According to vdW-DF2, H2O on the clean Ta-terminated (0001) surface of θ-TaN (molecularly adsorbed at 1.12 per nm²) (remark: the surface is metastable, as it has a lower form; at best metastable, as a reacted form is lower in r2SCAN+rVV10) has a shortest O_ads–Ta_surf bond distance of 2.34 Å.
At the vdW-DF2 level, H2O adsorbate on a clean TaC(100) substrate (molecularly adsorbed at 0.78 per nm²) shows a shortest O_ads–Ta_surf bond distance of 2.43 Å.
At the vdW-DF2 level, iPrOH adsorbed on bare Ta(110) (molecularly adsorbed at 0.81 per nm²) (remark: at best metastable, as a reacted form is lower in r2SCAN+rVV10) shows a shortest O_ads–Ta_surf bond distance of 2.49 Å.